Simulation summary

Task: estimate the PBEsol on HSE06 geometries result for the Nb interstitial in diamond cubic Si (space group #227) (charge +1, spin 1, about C3v symmetry, nucleus: Si with 4 Si at 2.34 to 2.46 Å and 1 Nb at 2.81 Å, 2.81 Å from the atom with the most spin, mean of 3 alike) (remark: sensitive to the k-mesh; the isotropic part lacks core polarization).
Answer: A_iso(²⁹Si) 0.04 MHz and b(²⁹Si) (A∥ = a + 2b) -1.48 MHz

Q: What does DD-PBE0 on HSE06 geometries give for B at the Si position in 3C-SiC (3C polytype, charge 0, spin 1/2, about C3v symmetry, nucleus: Si with 4 C at 1.88 to 1.91 Å, 4.9 Å from the atom with the most spin, mean of 3 alike) (remark: the isotropic part lacks core polarization)?
A: The A_iso(²⁹Si) is -4.11 MHz and the b(²⁹Si) (A∥ = a + 2b) is -2.35 MHz.

Q: What does DD-PBE0 on HSE06 geometries give for the Fe interstitial in β-Si₃N₄ (charge +1, spin 3/2, about S6 symmetry, nucleus: Si with 4 N at 1.72 to 1.76 Å, 3.47 Å from the atom with the most spin, mean of 6 alike) (remark: the isotropic part lacks core polarization)?
A: The A_iso(²⁹Si) is 0.89 MHz and the b(²⁹Si) (A∥ = a + 2b) is -0.35 MHz.

Q: What does DFT-HSE06 give for C on Si's site next to F on O's site in α-quartz SiO2 (space group P3221) (charge 0, spin 1/2, about C1 symmetry, nucleus: Si with 4 O at 1.61 to 1.64 Å, 2.67 Å from the atom with the most spin) (remark: the isotropic part lacks core polarization)?
A: The A_iso(²⁹Si) is -16.2 MHz and the b(²⁹Si) (A∥ = a + 2b) is -2.03 MHz.